ZnSnSb2 [I-42d], P substituting for Sn, 1 in 8 by r2SCAN → average bond length at the dopant site (4 nearest neighbors) 2.675 Å, change in average atomic volume -1.203 %
Cr₃N₈W₅ [P3m1], C replacing N (site 1 of 8), x_C = 4.17% by r2SCAN (remark: doubtful: the cells may differ in a second way, such as a distortion that only some of them made, so their differences needn't come from the stated change) → average bond length at the dopant site (4 nearest neighbors) 2.180 Å, change in average atomic volume -0.960 %
wurtzite-stannite Cu₂Se₄SiZn, As replacing Cu, 1 in every 8 substituted by r2SCAN (remark: doubtful: the cells may differ in a second way, such as a distortion that only some of them made, so their differences needn't come from the stated change) → average bond length at the dopant site (4 nearest neighbors) 2.558 Å
BeSe₄Zn₃ [P4̄3m], Sb replacing Zn, 1 in every 12 substituted by r2SCAN → average bond length at the dopant site (4 nearest neighbors) 2.793 Å, change in average atomic volume 3.153 %
antifluorite CMg₂, Te replacing Mg, 1 in every 32 substituted by PBEsol (remark: doubtful: the cells may differ in a second way, such as a distortion that only some of them made, so their differences needn't come from the stated change) → average bond length at the dopant site (4 nearest neighbors) 2.578 Å
wurtzite CdSe, vanadium replacing Cd, 1 in every 18 substituted by r2SCAN (remark: doubtful: the k-mesh, or the interpolation on it, may be too coarse) → average bond length at the dopant site (4 nearest neighbors) 2.521 Å
Zn3Mo2O9 [P21/m], Sc substituting for Mo (site 2 of 2), 1 in 4 by r2SCAN → average bond length at the dopant site (4 nearest neighbors) 1.967 Å, change in average atomic volume 0.233 %
S₃Sn₂Tl₂ [C2/c], Ga replacing Sn, 1 in every 8 substituted by r2SCAN (remark: doubtful: a label or description may not fit the structure that was computed) → average bond length at the dopant site (4 nearest neighbors) 2.515 Å
BaLaO [P4/nmm], Se substituting for O, 1 in 8 by r2SCAN (remark: doubtful: the cells may differ in a second way, such as a distortion that only some of them made, so their differences needn't come from the stated change) → average bond length at the dopant site (4 nearest neighbors) 3.229 Å
InTe-I, Sb replacing In (4-fold site), 1 in every 16 substituted by r2SCAN → average bond length at the dopant site (4 nearest neighbors) 2.972 Å
ordered Ge₀.₄₃₇₅Si₀.₅₆₂₅ [Cm], P replacing Si (site 9 of 9), 1 in every 27 substituted by r2SCAN → average bond length at the dopant site (4 nearest neighbors) 2.384 Å, change in average atomic volume -0.421 %
Mn₇O₁₂Y [Im3̄], Pb replacing Mn (4-fold site), 1 in every 14 substituted by PBEsol (remark: not the ground state) → average bond length at the dopant site (4 nearest neighbors) 2.376 Å, change in average atomic volume 4.067 %
Al₆C₃N₂ [R3̄m], H replacing N, 1 in every 8 substituted by r2SCAN (remark: doubtful: the result may have an error that comes from the set-up or the analysis) → average bond length at the dopant site (4 nearest neighbors) 1.983 Å
t-HfO₂, W replacing Hf, x_W = 25% by HSE06 (remark: doubtful) → average bond length at the dopant site (4 nearest neighbors) 2.026 Å
thortveitite-type Sc2Ge2O7 [C2/m], Pd substituting for Ge, 1 in 6 by HSE06 → average bond length at the dopant site (4 nearest neighbors) 1.943 Å, change in average atomic volume 0.827 %
cinnabar CdTe [P3₁21], As replacing Cd, 1 in every 12 substituted by PBEsol → average bond length at the dopant site (4 nearest neighbors) 2.819 Å, change in average atomic volume -10.18 %